Simulation summary

Formula & Space group & System & Theory & Remark & ⁹¹Zr quadrupole coupling constant C$_{Q}$ [MHz] & Site spin magnetisation (Voronoi-cell integration) [electrons] \\
\hline
monoclinic zirconia & P2$_{1}$/c & $\mathrm{Li_{Zr}}$, charge -2, spin 1/2, about C1 symmetry, nucleus: Zr with 7 O at 2.05 to 2.25 Å, 2.23 Å from the atom with the most spin & DD-PBE0 on HSE06 geometries & this charge is never the stable one & -26.2 & -0.013 \\